Ca3 Fe2 O12 W2 (space group Pm, no. 6) / r2SCAN+U shifted to the HSE06 gap / refractive index at 589 nm for light polarized at 43° to a: 2.31 / n (E ∥ b, λ = 589 nm): 2.32 / refractive index at 43° from [001] at a wavelength of 589 nm: 2.32
GdFeO3-type SmTiO3 / r2SCAN+U shifted to the HSE06 gap / refractive index n_a at 589 nm: 2.53 / n (E ∥ b, λ = 589 nm): 2.33 / n (E ∥ c, λ = 589 nm): 2.52
C7H7N3O (space group P2_1/c, no. 14) / r2SCAN+rVV10 shifted to the HSE06 gap / refractive index at 589 nm for light polarized at 21° to a: 1.54 / refractive index at 25° from [001] at a wavelength of 589 nm: 2.02 / n (E ∥ b, λ = 589 nm): 2.02
As2 Mo1 O7 (space group P2_1/c, no. 14) / r2SCAN+U+rVV10 shifted to the HSE06 gap / refractive index at 589 nm for light polarized at 33° to a: 1.99 / n (E ∥ b, λ = 589 nm): 2.06 / refractive index at 50° from [001] at a wavelength of 589 nm: 2.06
Cd4 Mn1 S4 Se1 (space group I-4, no. 82) / r2SCAN+rVV10 shifted to the HSE06 gap / refractive index at 589 nm (E ⊥ c): 2.53 / n (E ∥ c, λ = 589 nm): 2.52
Mg1 O2 Rb2 (space group Ibam, no. 72) / r2SCAN shifted to the HSE06 gap / refractive index n_a at 589 nm: 1.73 / n (E ∥ b, λ = 589 nm): 1.71 / n (E ∥ c, λ = 589 nm): 1.72
Ag3 Bi3 Se8 Zr1 (space group R-3m, no. 166) / r2SCAN+rVV10 shifted to the HSE06 gap / refractive index at 589 nm (E ⊥ c): 6.14 / n (E ∥ c, λ = 589 nm): 4.93
Na3AmBr6 (space group R3) / r2SCAN+rVV10 shifted to the HSE06 gap / refractive index at 589 nm (E ⊥ c): 1.76 / n (E ∥ c, λ = 589 nm): 1.77
Li1 Mo1 O8 Sb2 (space group Cmmm, no. 65) / r2SCAN+U shifted to the HSE06 gap / refractive index n_a at 589 nm: 2.44 / n (E ∥ b, λ = 589 nm): 2.16 / n (E ∥ c, λ = 589 nm): 2.34
Mn2 Na3 S6 Sb1 (space group C2/m, no. 12) / r2SCAN shifted to the HSE06 gap / refractive index at 589 nm for light polarized at 6° to a: 1.81 / n (E ∥ b, λ = 589 nm): 1.84 / RI at 589 nm (close to the ab-plane normal): 2.27
F5 O1 Ru2 (space group P3_121, no. 152) / r2SCAN shifted to the HSE06 gap / refractive index at 589 nm (E ⊥ c): 4.07 / n (E ∥ c, λ = 589 nm): 4.34
Ag1 Ba2 O6 Pu1 (space group I4/m, no. 87) / r2SCAN shifted to the HSE06 gap / refractive index at 589 nm (E ⊥ c): 2.83 / n (E ∥ c, λ = 589 nm): 2.69